| Compound | Space group | Case | Method | Result |
|---|---|---|---|---|
| Br<sub>8</sub>KSbSr<sub>2</sub> | P2/m | 121Sb nuclear gamma resonance (NGR) spectrum | r2SCAN+rVV10 | Sb Mössbauer shift δ (w.r.t. InSb) -9.81 mm/s; eQV_zz(Sb) -2.78 mm/s; EFG V<sub>zz</sub> (Sb) 6.34 ×10²¹ V/m²; EFG asymmetry (Sb) 0.11 |
| MgIrSb | F-43m | 121Sb Mössbauer spectrum | r2SCAN | Sb Mössbauer shift δ (w.r.t. InSb) 2.04 mm/s; eQV_zz(Sb) 0.00 mm/s |